Calculated properties

crystal & system & theory & remark & result \\
\hline
the reaction HCOOH* → COOH* + H* on Ru(10-15) precovered with 2.4 Me-amd per nm² & 1.69 nm² cell, Me-amd: N,N'-dimethylacetamidinate & r²SCAN+rVV10//rev-vdW-DF2 & not checked against measurements & reaction energy with each species adsorbed separately -1.21 eV \\
amorphous-phase TiO₂ & reaction Ti-O + H2S → Ti-SH + H-O of one molecule with one Ti-O bond, attack on Ti bonded to 6 O, cleaving one typical 2.17 Å bond to O that links 3 Ti, at 102° and 112° to that bond & r²SCAN+rVV10 & this method missed its lab check on reaction energies; a learned potential made the glass; other bonds change too; the search is unsure in glasses with a metal; the attacked bond doesn't fully break; includes a lasting rearrangement of the glass & product-state energy with the free molecule plus empty glass as the zero of energy (negative = more stable) 2.01 eV \\
hexagonal La₂O₃(0001) surface, bare & etch step Cl2(g) → Cl (on 1 La) + Cl (on 2 La and 1 O) (Cl2 breaking its Cl-Cl bond), 1.20 nm² supercell & HSE06-D3(BJ)//r²SCAN+rVV10 & not checked against measurements; the molecule's bond ends only stretched, and its full parting wasn't followed & energy change on forming the product from the separated reactants -1.17 eV \\
reaction Cu(CF3C(O)CC(CF3)O)(vtms)* → Cu(vtms)* + CF3C(O)CC(CF3)O* on Al/Cu-terminated η2-CuAl(001) (axes b < c < a) & vtms: vinyltrimethylsilane, SiC5H12 & RPBE//rev-vdW-DF2 & this method puts whole depositions too far uphill & reaction energy with each species adsorbed separately -0.86 eV \\
the reaction Al(CH3CH(CH2)CH3)(CH2CHCH2)* → Al(CH3CH(CH2)CH3)* + CH2CHCH2* on Al-terminated Ni2Al3(10-11) & - & optB88-vdW//rev-vdW-DF2 & this method puts whole depositions too far uphill & reaction energy with each species adsorbed separately -0.69 eV \\
reaction CpH* → cyclo[CCH2CHCHCH]* + H* on Hf/N-terminated HfN(100) & - & optB88-vdW//rev-vdW-DF2 & not checked against measurements & reaction energy with each species adsorbed separately 0.63 eV \\
reaction Ti(N(CH3)2)3(Cp)* → Ti(N(CH3)2)3* + (Cp)* on N/Ti-terminated TiN(100) & - & rev-vdW-DF2 & this method puts whole depositions too far uphill & reaction energy with each species adsorbed separately -1.30 eV \\
amorphous-phase Nb₂O₅ & reaction Nb-O + HF → Nb-F + H-O of one molecule with one Nb-O bond, mean from a sample of 3 typical bonds & r²SCAN+rVV10 & this method missed its lab check on reaction energies; a learned potential made the glass; the search is unsure in glasses with a metal; many such bonds gave no path; at some sites the attacked bond doesn't fully break & product-state energy with the free molecule plus empty glass as the zero of energy (negative = more stable) -0.50 eV \\
reaction Ru(Me-amd)* → Ru* + Me-amd* on Al/Ru-terminated RuAl(110) & Me-amd: N,N'-dimethylacetamidinate & RPBE//rev-vdW-DF2 & this method puts whole depositions too far uphill & reaction energy with each species adsorbed separately 0.57 eV \\
surface reaction WO₂Cl_ad → WO₂_ad + Cl_ad on Si-terminated WSi₂(112) (tetragonal phase) in the presence of 12.9 coadsorbed O per nm² & 1.24 nm² surface supercell & optB88-vdW//rev-vdW-DF2 & this method puts whole depositions too far uphill; the surface itself rearranges; the layer rearranges into a higher form than its reference, and a lower one may exist; may include a further rebuilding of the surface & reaction energy with each species adsorbed separately 0.26 eV \\
(0001) LaF₃ & ligand transfer F* + SiF2Cl2 → Cl* + SiF3Cl, which hands Cl to a top La atom (originally bonded to 9 F), surface unit cell of 1.33 nm² & HSE06-D3(BJ)//r²SCAN+rVV10 & not checked against measurements; other bonds change too & ΔE_rxn from the most strongly bound state found to the separated products 0.84 eV \\
step cyclo[C(CH₃)CH₂CH₂CH₂CH]* → cyclo[C(CH₃)CH₂CH₂CHCH]* + H* on silicon-terminated HfSi(210) (axes b < c < a) & - & optB88-vdW//rev-vdW-DF2 & not checked against measurements & reaction energy with each species adsorbed separately 0.51 eV \\
borosilicate glass with four B to 15 Si (modelled as Si30B8O72) & reaction B-O + H2 → B-H + H-O of one molecule with one B-O bond, mean over 3 typical bonds & r²SCAN on r²SCAN+rVV10 geometries & the same calculation in r2SCAN+rVV10 missed its lab check on reaction energies; the glass is a bond-switching model; at some sites the attacked bond doesn't fully break & product-state energy with the free molecule plus empty glass as the zero of energy (negative = more stable) 1.05 eV \\
amorphous-phase La₂Hf₂O₇ & reaction La-O + HCl → La-Cl + H-O of one molecule with one La-O bond, lowest-lying among such bonds considered & r²SCAN+rVV10 & this method missed its lab check on reaction energies; a learned potential made the glass; the search is unsure in glasses with a metal; the attacked bond doesn't fully break; the energy may include a settling of the glass & product-state energy with the free molecule plus empty glass as the zero of energy (negative = more stable) -2.39 eV \\
otherwise H-terminated Si₀.₂₅Ge₀.₇₅(001)-(2×1) & reaction Cl* + H* → HCl(g) (recombinative desorption) at neighbouring atoms of two dimers in one row (Si-Cl and Si-H), surface cell area 2.51 nm² & HSE06-D3(BJ)//r²SCAN+rVV10 & not checked against measurements; one random arrangement of the alloy & reaction energy to the separated products 3.19 eV; reaction energy to the adsorbed products, before desorption 2.93 eV; desorption energy of the gaseous product 0.25 eV \\
the reaction Ir(CO)* → Ir* + CO* on Si-terminated IrSi(011) (axes b < a < c) precovered with 15.3 Si per nm² & 1.57 nm² cell & r²SCAN+rVV10//rev-vdW-DF2 & this method puts whole depositions too far uphill; the surface itself rearranges; the layer rearranges into a lower form than its reference; an adsorbed state may be short-lived; the layer is metastable & reaction energy with each species adsorbed separately 0.17 eV \\
low-cristobalite SiO₂(101) with 4.9 single silanol groups per square nanometre & reaction O-Ti(C5H5)(NMe2)2* + O3 → O-Ti(NMe2)2(C5H5O3)* (oxidant's insertion; following O-H* + TiCp(NMe2)3 → O-Ti(C5H5)(NMe2)2* + HNMe2; the grafted Ti is bonded to one O of the surface), surface cell area 1.63 nm² & rev-vdW-DF2//r²SCAN+rVV10 & not checked against measurements & E(product) − E(separated reactants) -0.81 eV; energy of the product at the best site found, relative to the separated reactants -0.93 eV \\
H-Ge(100) surface (2×1, 1 H on each dimer atom) & etch step (*Ge)Ge(OH)3 + H2O(g) → *GeH + Ge(OH)4(g) (H2O breaking the last Ge-Ge back bond; once the site has reacted with 2 H2O), 1.28 nm² supercell & r²SCAN+rVV10 & not checked against measurements; may include the relief of strain in an etched pit & ΔE_rxn with reactants and products at infinite separation 0.28 eV; reaction energy before product desorption (relative to isolated reactants) -0.26 eV; desorption energy of the gas-phase product 0.54 eV \\
amorphous ZnSnO3 & reaction Sn-O + HF → Sn-F + H-O of one molecule with one Sn-O bond, at one 2.03 Å bond picked for a low product, with the attacked Sn bonded to 5 O, and the leaving O to 3 Sn at angles of 114° and 144° to the bond & PBE0-D3(BJ) on r²SCAN+rVV10 geometries & the same calculation in r2SCAN+rVV10 missed its lab check on reaction energies; a learned potential made the glass; other bonds change too; the search is unsure in glasses with a metal; the molecule splits at another bond first; the attacked bond doesn't fully break & product-state energy with the free molecule plus empty glass as the zero of energy (negative = more stable) -0.89 eV \\
α-phase Al₂O₃(0001) surface after hydroxylation, with an areal density of bridging OH of 15.3 nm⁻² & reaction O-H* + O-TaCl4* → (O)2TaCl3* + HCl (later ligand exchange; following O-H* + TaCl5 → O-TaCl4* + HCl; the grafted Ta is bonded to one O and two OH of the surface), surface cell area 1.37 nm² & RPBE//r²SCAN+rVV10 & not checked against measurements & reaction energy to the separated products 0.00 eV; reaction energy to the separated products at the best site found -0.18 eV; reaction energy to the adsorbed products, before desorption 0.04 eV; desorption energy of the gaseous product -0.04 eV \\
the reaction NiH(tmeda)Cl* + H* → Ni(tmeda)Cl* + H2* on Al-terminated NiAl(100) & tmeda: tetramethylethylenediamine & rev-vdW-DF2 & this method puts whole depositions too far uphill & reaction energy with each species adsorbed separately 1.11 eV \\
surface reaction SiH₂I₂_ad → SiH₂I_ad + I_ad on Si-terminated Mo₃Si(110) in the presence of 8.9 coadsorbed Cl per nm² & 1.35 nm² surface supercell & r²SCAN+rVV10//rev-vdW-DF2 & not checked against measurements; it may split as it lands; the layer rearranges into a higher form than its reference, and a lower one may exist & reaction energy with each species adsorbed separately 1.51 eV \\
hydroxylated MgO(111), with 13.1 bridging OH per nm² & etch step *Mg + *OH + HCl(g) + H2O(g) → *Mg-Cl + H2O(g) + H2O(g) (HCl turning OH into H2O, with H2O as the proton's relay), 0.91 nm² cell & r²SCAN+rVV10 & not checked against measurements & ΔE_rxn with reactants and products at infinite separation -0.37 eV; reaction energy before product desorption (relative to isolated reactants) -1.07 eV; ΔE for desorbing both volatile reaction products 0.71 eV \\
surface step Si₃H₈(ads) → SiH₃SiH₂(ads) + SiH₃(ads) on Co/Si-terminated CoSi(100) with a preadsorbed iPr-amd coverage of 1.3 nm⁻² & 1.56 nm² cell, iPr-amd: N,N'-diisopropylacetamidinate & rev-vdW-DF2 & not checked against measurements; an adsorbate has partly split; an adsorbed state may be short-lived; it may split as it lands & reaction energy with each species adsorbed separately -0.87 eV \\